compound; space group; functional; static dielectric constant
strontium nitride fluoride (Sr₂NF); R-3m, #166; PBEsol; 25